Calculated properties

Formula, Case, Method, Remark, Result
SiO2/Si0.5Ge0.5(001) interface with the Si0.5Ge0.5 strained to Si, "Si dangling bond (backed by two Si and one Ge, a centre of the Pb family) near the interface, 0.9 Å into the Si0.5Ge0.5 from interface 1, total charge 0, reaction: Si• + HF → Si-F + H", r2SCAN+rVV10, "one path at one site in one model; the released atom ends up bonded, not free; an end point may not be fully relaxed; not checked against measurements", energy of the initial state relative to the neutral dangling bond alone and HF in the gas -0.46 eV
N3≡Ga• dangling bond near the SiO2/GaN(1-100) interface, "0.7 Å into the GaN from interface 2, total charge 0, reaction: Ga• + HF → Ga-F + H", HISS, one path at one site in one model; an end point may not be fully relaxed; not checked against measurements, energy of the initial state relative to the neutral dangling bond alone and HF in the gas 0.02 eV; energy of the final state relative to the neutral dangling bond alone and HF in the gas 0.74 eV; reaction energy from separated reactants to separated products 0.62 eV